Simulation summary

According to DFT-HSE06, ordered GaAs0.75Sb0.25 in No. 121 has a calculated density of 5.332 g/cm^3, a mean distance to the closest neighbouring atom of 2.486 angstrom, a lattice constant a of 5.800 angstrom, a cell length c of 11.58 angstrom and an average distance from As to its 4 nearest neighbors of 2.477 angstrom.

At the DFT-PBEsol level, ordered Sn0.5Ge2.5C in No. 35 (at a pressure of 6 GPa) shows a volume of 17 Å³/atom.